DFT results

## gas-phase reaction AlH3(thf) → AlH3 + THF, thf: tetrahydrofuran
ωB97M-V//PBE0-D3(BJ) results
remark: this method missed its lab check
reaction Gibbs free energy at 500 K and 1 bar: 39 kJ mol⁻¹
reaction Gibbs free energy at 700 K and 1 bar: 12 kJ mol⁻¹

## gas-phase reaction Rh(Me-amd)3 + H2 → RhH(Me-amd)2 + HMe-amd, Me-amd: N,N'-dimethylacetamidinato
ωB97M-V//PBE0-D3(BJ) results
remark: not checked against measurements
reaction Gibbs free energy at 500 K and 1 bar: -6 kJ mol⁻¹
reaction Gibbs free energy at 700 K and 1 bar: -22 kJ mol⁻¹